With PBEsol, we obtain for Mn6Ge2P (P-62m, hexagonal) (spins ferromagnetic) a formation energy of -0.29 eV per atom. Calculations on HgCd5S2Te4 (P3m1, trigonal) with LDA yield a formation energy of -0.38 eV per atom. Calculations on Co2Pt2PdNi (P4mm, tetragonal) with MACE-MPA-0 (machine-learned potential) yield a formation energy of -0.05 eV per atom. Calculations on Sr2Ge3S8 (C2/m, monoclinic) with PBEsol yield a formation energy of -0.79 eV per atom. Calculations on CuIn3P2Te2 (P-4m2, tetragonal) with PBEsol yield a formation energy of -0.20 eV per atom. With MACE-MPA-0 (machine-learned potential), we obtain for CrCo4Al3 (P4/mmm, tetragonal) a formation energy of -0.39 eV per atom. With RPA@r²SCAN, we obtain for W2GaC (R3m, rhombohedral) a formation energy of 0.07 eV per atom. With WC, we obtain for Pb3Nb2O8 (R-3m, rhombohedral) (remark: doubtful: it includes the strain energy of another functional's geometry) a formation energy of -1.95 eV per atom. With r2SCAN, we obtain for Mg2Y2O5 (P63/mmc) a formation energy of -3.30 eV per atom. Calculations on Mg4LaAl3 (P4/mmm, tetragonal) with MS1 yield a formation energy of -0.14 eV per atom. Calculations on Au2Ag6Sb (Immm) with BEEF-vdW yield a formation energy of 0.00 eV per atom. With PBEsol, we obtain for La2FeO4 (Fmmm) (remark: doubtful: it relaxed to a cell whose proportions differ from the given one's by over 8%) a formation energy of -2.78 eV per atom. With PBEsol, we obtain for In4Ga3N6Sb (R3m, rhombohedral) a formation energy of -0.02 eV per atom. Calculations on InGa3Al4N8 (R3m, rhombohedral) with HSE06 yield a formation energy of -0.93 eV per atom. With rSCAN, we obtain for Sn6Ge5Si (P3m1, trigonal) (remark: doubtful: it includes the strain energy of another functional's geometry) a formation energy of 0.13 eV per atom. Calculations on BaAu3Ni2 (P6/mmm) with PET-OMat-S (machine-learned potential) yield a formation energy of -0.28 eV per atom.